DFT results

At the ωB97M-V//ωB97X-D3(BJ) level, electron-induced dipolar dissociation (DD) of an isolated TaO molecule into Ta⁺ and O⁻ (remark: not checked against measurements; an atom's spin-orbit lowering may be too small) shows a thermochemical threshold energy at 0 K of 13.92 eV.
At the CCSD(T)//ωB97X-D3(BJ) level, the gas-phase electron-impact dissociative ionization Ti(SiH3)Cl3 + e⁻ → Ti(SiH3)Cl2⁺ (rearranged) + Cl + 2e⁻ (remark: not checked against measurements; a large triples correction) shows a thermochemical threshold energy at 0 K of 12.33 eV.
At the PBE0-D3(BJ)//ωB97X-D3(BJ) level, the gas-phase dissociative electron attachment e⁻ + SnEt2Cl → SnEt2 + Cl⁻ (remark: not checked against measurements) shows a thermochemical threshold energy at 0 K of -0.36 eV.
At the B2GP-PLYP-D3(BJ)//ωB97X-D3(BJ) level, the electron-induced heterolytic cleavage ZrH2F2 → ZrH2F⁺ + F⁻ in the gas phase (remark: not checked against measurements) shows a thermochemical threshold energy at 0 K of 11.10 eV.
According to r2SCAN-D4//ωB97X-D3(BJ), the gas-phase dissociative ionization e⁻ + TiHF2 → TiF2 + H⁺ + 2 e⁻ (remark: not checked against measurements) has a thermochemical threshold energy at 0 K of 16.36 eV.
According to B2GP-PLYP-D3(BJ)//ωB97X-D3(BJ), electron-attachment-induced CF3 loss from gas-phase C2F5COF giving CF2CFO⁻ (parent molecule: pentafluoropropionyl fluoride) (remark: not checked against measurements) has a thermochemical threshold energy at 0 K of 1.45 eV.
At the ωB97M-V//ωB97X-D3(BJ) level, the reaction AlCl2(NSi2H6)(g) + e⁻ → AlCl(NSi2H6)⁺(g, rearranged) + Cl⁻(g) + e⁻ (remark: not checked against measurements) shows a thermochemical threshold energy at 0 K of 8.27 eV.
According to PBE0-D3(BJ)//ωB97X-D3(BJ), dissociative electron ionisation of an isolated AlF(OH) molecule giving neutral Al(OH), F⁺ and 2 outgoing electrons (remark: not checked against measurements) has a thermochemical threshold energy at 0 K of 22.03 eV.
According to CCSD(T)//ωB97X-D3(BJ), dissociative electron attachment to gas-phase CoCl(NH2) yielding Cl⁻ and Co(NH2) (remark: not checked against measurements) has a thermochemical threshold energy at 0 K of 1.08 eV.
According to CCSD(T)//ωB97X-D3(BJ), the gas-phase dissociative ionization e⁻ + AlHPh → AlPh⁺ + H + 2 e⁻ (remark: not checked against measurements) has a thermochemical threshold energy at 0 K of 9.64 eV.
According to PBE0-D3(BJ)//ωB97X-D3(BJ), the gas-phase dissociative electron attachment e⁻ + SiEt3 → SiEt2⁻ + C2H5 (remark: not checked against measurements) has a thermochemical threshold energy at 0 K of 1.97 eV.
According to r2SCAN-D4//ωB97X-D3(BJ), dissociative electron ionisation of an isolated AuO molecule (products: Au, O⁺, 2 e⁻) (remark: not checked against measurements; includes a large, rough spin-orbit shift) has a thermochemical threshold energy at 0 K of 16.35 eV.
At the B2GP-PLYP-D3(BJ)//ωB97X-D3(BJ) level, the gas-phase dissociative ionization e⁻ + Ru(CO)3(CNMe) → Ru(CO)3 + CNMe⁺ + 2 e⁻ (CNMe: methyl isocyanide) (remark: not checked against measurements) shows a thermochemical threshold energy at 0 K of 13.42 eV.
According to r2SCAN-D4//ωB97X-D3(BJ), the gas-phase ion-pair formation e⁻ + P(vinyl) → P⁻ + C2H3⁺ + e⁻ (remark: not checked against measurements) has a thermochemical threshold energy at 0 K of 11.47 eV.
According to B2GP-PLYP-D3(BJ)//ωB97X-D3(BJ), the gas-phase dissociative ionization e⁻ + YHEt2 → YEt2⁺ + H + 2 e⁻ (remark: not checked against measurements) has a thermochemical threshold energy at 0 K of 8.17 eV.
At the PBE0-D3(BJ)//ωB97X-D3(BJ) level, the gas-phase ion-pair formation e⁻ + PH2Ph → PH2⁻ + Ph⁺ + e⁻ (remark: not checked against measurements) shows a thermochemical threshold energy at 0 K of 10.51 eV.